compound	space group	case	method	quadrupole coupling eQVzz/h of ⁴³Ca [MHz]	field-gradient asymmetry η	net spin on the atom (in its Voronoi cell) [electrons]	net s spin on the atom (in its PAW sphere) [electrons]	net d spin on the atom (in its PAW sphere) [electrons]
beta-Ga2O3	C2/m	Ca on Ga's site next to Sn on Ga's site, charge +1, spin 1/2, on the Ga site with 6 O at a mean 2.00 Å and the Ga site with 6 O at a mean 2.00 Å, about C1 symmetry, nucleus: Ca with 6 O at 2.12 to 2.32 Å, part of the defect, 2.3 Å from the atom with the most spin	DFT-HSE06	-4.13	0.25	-0.001	-0.001	-0.001